{"compound": "TlLaF4", "space_group": "P4/mmm", "system": "(103) surface", "method": "r2SCAN meta-GGA", "surface energy σ [J/m^2]": 0.29}
{"compound": "Hg8Bi", "space_group": "I4/mmm", "system": "(101) surface", "method": "r2SCAN+rVV10", "remark": "perhaps lowered by a distortion", "surface energy σ [J/m^2]": 0.39}
{"compound": "Sr2CaSb2", "space_group": "Ibam", "system": "(101) surface", "method": "r2SCAN+rVV10", "surface energy σ [J/m^2]": 0.67}
{"compound": "Sb3Se2", "space_group": "R-3m", "system": "(10-14) surface", "method": "r2SCAN+rVV10", "surface energy σ [J/m^2]": 0.28}
{"compound": "tetragonal Fe3B", "space_group": "No. 82", "system": "(101) surface plane", "method": "r2SCAN meta-GGA", "surface energy σ [J/m^2]": 2.61}
{"compound": "half-Heusler PtScSb", "system": "(100) surface plane", "method": "r2SCAN meta-GGA", "surface energy σ [J/m^2]": 1.40}
{"compound": "β-CrHgO4", "system": "(112) surface plane, no spin", "method": "r2SCAN meta-GGA", "surface energy σ [J/m^2]": 0.24}
{"compound": "iron aluminum germanide Fe4AlGe", "space_group": "No. 156", "system": "(10-12) surface plane", "method": "r2SCAN meta-GGA", "surface energy σ [J/m^2]": 1.59}
{"compound": "Al5Sb3Te3", "space_group": "Pmm2", "system": "(121) surface", "method": "r2SCAN meta-GGA", "surface energy σ [J/m^2]": 0.56}
{"compound": "CuInTeS", "space_group": "I212121", "system": "(101) surface", "method": "r2SCAN+rVV10", "surface energy σ [J/m^2]": 0.48}
{"compound": "Y-In-Bi compound Y10In3Bi3", "space_group": "No. 189", "system": "(10-10) surface plane", "method": "r2SCAN+rVV10", "surface energy σ [J/m^2]": 1.16}
{"compound": "Cu2SiSe3", "space_group": "No. 9", "system": "(101) surface plane", "method": "r2SCAN+rVV10", "remark": "may be polar", "surface energy σ [J/m^2]": 0.57}
{"compound": "La-Pt-Cu compound La2Pt4Cu3", "space_group": "No. 64", "system": "(041) surface plane", "method": "r2SCAN meta-GGA", "surface energy σ [J/m^2]": 1.22}
{"compound": "KPb4S5", "space_group": "I4/m", "system": "(001) surface", "method": "r2SCAN+rVV10", "surface energy σ [J/m^2]": 0.32}
{"compound": "BeSnP2", "space_group": "I-42d", "system": "(211) surface", "method": "r2SCAN+rVV10", "remark": "may be polar", "surface energy σ [J/m^2]": 1.22}
{"compound": "ScRuB2", "space_group": "Pnma", "system": "(101) surface", "method": "r2SCAN meta-GGA", "surface energy σ [J/m^2]": 2.22}
{"compound": "thallium mercury tin sulfide Tl2HgSnS4", "space_group": "No. 121", "system": "(100) surface plane", "method": "r2SCAN+rVV10", "surface energy σ [J/m^2]": 0.32}
{"compound": "copper mercury aluminum sulfide CuHg2AlS4", "space_group": "No. 82", "system": "(001) surface plane", "method": "r2SCAN meta-GGA", "remark": "may be polar", "surface energy σ [J/m^2]": 0.48}
{"compound": "sodium tantalum nitride NaTaN2", "space_group": "No. 166", "system": "(10-17) surface plane", "method": "r2SCAN+rVV10", "surface energy σ [J/m^2]": 1.27}
{"compound": "Zr-Zn-In compound Zr6ZnIn5", "space_group": "No. 65", "system": "(100) surface plane", "method": "r2SCAN meta-GGA", "surface energy σ [J/m^2]": 1.36}
{"compound": "LiGeBO4", "space_group": "I-4", "system": "(211) surface", "method": "r2SCAN meta-GGA", "remark": "may be polar", "surface energy σ [J/m^2]": 1.51}
{"compound": "EuSr2SbO6", "space_group": "No. 14", "system": "(11-3) surface plane", "method": "r2SCAN meta-GGA", "surface energy σ [J/m^2]": 1.16}
{"compound": "Nb4Pd5", "space_group": "I4/mmm", "system": "(110) surface", "method": "r2SCAN meta-GGA", "surface energy σ [J/m^2]": 1.88}
{"compound": "Mg-Rh-Cd compound Mg3Rh4Cd", "space_group": "No. 166", "system": "(10-11) surface plane", "method": "r2SCAN meta-GGA", "surface energy σ [J/m^2]": 1.73}